[PBEsol] CdAgY (C2/m, #12), on the lattice of YAgAl: average DOS within approximately ±0.2 eV of the Fermi level = 0.764 states/eV per atom
[r2SCAN] Ru5AgCo4 (P4/mmm, #123): average DOS within approximately ±0.2 eV of the Fermi level = 1.204 states/eV per atom, spin polarisation near the Fermi level = -0.82 %, highest spin moment of any atom = 1.542 Bohr magnetons
[PBEsol] Ga2Cu4NbSc (P4/mmm, #123): average DOS within approximately ±0.2 eV of the Fermi level = 0.681 states/eV per atom
[optB88-vdW] Nb2MoRu4Ag (P4/mmm), -3% biaxial strain in the (001) plane: average DOS within approximately ±0.2 eV of the Fermi level = 0.846 states/eV per atom
[rev-vdW-DF2] SnWS2Se2 (R3m, #160), at 3 GPa: average DOS within approximately ±0.2 eV of the Fermi level = 0.320 states/eV per atom
[rSCAN] A15 PtCr3, +1.5% biaxial strain in the (111) plane: average DOS within approximately ±0.2 eV of the Fermi level = 1.444 states/eV per atom
[r2SCAN] Ti2Sr2Sb2OF2 (I4/mmm, #139), +1% biaxial strain in the (001) plane: average DOS within approximately ±0.2 eV of the Fermi level = 0.412 states/eV per atom, strain-induced change in total energy = 1.904 meV/atom, mean in-plane stress (negative in compression) = 1.630 GPa
[HSE12s] PtSi4 (Ccce), at 5 GPa: average DOS within approximately ±0.2 eV of the Fermi level = 0.064 states/eV per atom
[r2SCAN+rVV10] AlZr3N (Cmcm, #63), +2% uniaxial strain along [010]: average DOS within approximately ±0.2 eV of the Fermi level = 0.538 states/eV per atom, strain-induced change in total energy = 3.697 meV/atom, uniaxial tensile stress (negative in compression) = 3.340 GPa
[vdW-DF-cx] RhPt2Fe (I-4m2, #119): average DOS within approximately ±0.2 eV of the Fermi level = 1.238 states/eV per atom, average Fermi velocity = 2.681 10⁵ m/s, spin polarisation near the Fermi level = 4.41 %, highest spin moment of any atom = 2.962 Bohr magnetons
[HSE06] Al8Ir (I4/mmm, #139), -2.25% biaxial strain in the (110) plane: average DOS within approximately ±0.2 eV of the Fermi level = 0.353 states/eV per atom, strain-induced change in total energy = 11.21 meV/atom, mean in-plane stress (negative in compression) = -5.611 GPa
[PBEsol] A15 V3Ge (Pm-3n), +3% uniaxial strain along [110], other dimensions held: average DOS within approximately ±0.2 eV of the Fermi level = 1.473 states/eV per atom, strain-induced change in total energy = 8.829 meV/atom, uniaxial tensile stress (negative in compression) = 7.686 GPa
[r2SCAN+rVV10] 1T-niobium diselenide: average DOS within approximately ±0.2 eV of the Fermi level = 0.596 states/eV per atom, average Fermi velocity = 4.580 10⁵ m/s
[r2SCAN] CoSn2 (cobalt distannide) (I4/mcm, #140), +1% uniaxial strain along [100]: average DOS within approximately ±0.2 eV of the Fermi level = 0.449 states/eV per atom, strain-induced change in total energy = 1.047 meV/atom, uniaxial tensile stress (negative in compression) = 2.002 GPa
[AM05] Pt3Fe5 (C2/m, #12): average DOS within approximately ±0.2 eV of the Fermi level = 0.886 states/eV per atom, spin polarisation near the Fermi level = -51.76 %, highest spin moment of any atom = 2.734 Bohr magnetons
[TASK] Au3Cu2La2 (C2/m, #12): average DOS within approximately ±0.2 eV of the Fermi level = 0.516 states/eV per atom
[r2SCAN] NiAgPt2Si4 (Pm, #6): average DOS within approximately ±0.2 eV of the Fermi level = 0.306 states/eV per atom
[PBEsol+SOC] Zn2PdIr2FeTi2 (P-4m2, #115): average DOS within approximately ±0.2 eV of the Fermi level = 0.199 states/eV per atom
[TM] Ga3CuAgNi3 (Pmm2, #25) (remark: doubtful: the cell isn't fully relaxed): average DOS within approximately ±0.2 eV of the Fermi level = 0.488 states/eV per atom
[HSE06] ordered ZrS0.5Te1.5 (Pm, #6), on the lattice of Ti2STe3: average DOS within approximately ±0.2 eV of the Fermi level = 0.192 states/eV per atom
[r2SCAN-L] 2H-vanadium ditelluride, on the lattice of TaTe2: average DOS within approximately ±0.2 eV of the Fermi level = 0.233 states/eV per atom, spin polarisation near the Fermi level = 65.43 %, highest spin moment of any atom = 1.166 Bohr magnetons
[HSE06] ordered Ga0.5In1.5NSb (Pm, #6), -1.2% uniaxial strain along [001] (remark: doubtful: the average over energy may be far from the value at the Fermi level itself, and can even change the other way): average DOS within approximately ±0.2 eV of the Fermi level = 0.220 states/eV per atom
[PBEsol] Sn2Ru (I4/mcm, #140), -0.8% uniaxial strain along [100]: average DOS within approximately ±0.2 eV of the Fermi level = 0.639 states/eV per atom, strain-induced change in total energy = 0.702 meV/atom, uniaxial tensile stress (negative in compression) = -1.478 GPa
[HSE06] AuSrP (P-6m2, #187): average DOS within approximately ±0.2 eV of the Fermi level = 0.085 states/eV per atom
[BEEF-vdW] Ru2Co2Ni5 (C2/m): average DOS within approximately ±0.2 eV of the Fermi level = 1.342 states/eV per atom, spin polarisation near the Fermi level = -11.27 %, highest spin moment of any atom = 1.327 Bohr magnetons
[revTPSS] Zr4HfInN4 (Cm, #8): average DOS within approximately ±0.2 eV of the Fermi level = 0.492 states/eV per atom
[mBEEF] La2Sb2Te3 (R-3m, #166): average DOS within approximately ±0.2 eV of the Fermi level = 0.838 states/eV per atom
[r2SCAN] Ni5CrC2N2 (Cm, #8), at 3 GPa: average DOS within approximately ±0.2 eV of the Fermi level = 0.543 states/eV per atom
[PBEsol] SmInTe2 (R-3m): average DOS within approximately ±0.2 eV of the Fermi level = 2.922 states/eV per atom, average Fermi velocity = 0.782 10⁵ m/s, spin polarisation near the Fermi level = 84.05 %, highest spin moment of any atom = 5.395 Bohr magnetons
[r2SCAN] Al5PtNiCo2Ru (Amm2, #38): average DOS within approximately ±0.2 eV of the Fermi level = 0.420 states/eV per atom
[r2SCAN] SnSc4Te3 (Pm-3m, #221), on the lattice of Sc4GeTe3: average DOS within approximately ±0.2 eV of the Fermi level = 0.462 states/eV per atom, Hill-averaged shear modulus GH = 43.08 GPa, Young's modulus (Voigt–Reuss–Hill average) = 109.9 GPa, elastic constant C11 = 196.1 GPa, elastic constant C12 = 24.39 GPa, elastic constant C44 = 26.09 GPa
[AM05+U] ScC2 (C2/c, #15): average DOS within approximately ±0.2 eV of the Fermi level = 0.262 states/eV per atom